With HSE06 hybrid DFT, we obtain for the neutral V_La defect (14-fold site) in Ge2La5Sn in Fmmm (simulation box of 32 atoms) an electronic DOS in a window of about ±0.4 eV centered on the Fermi energy of 0.785 states/eV per atom.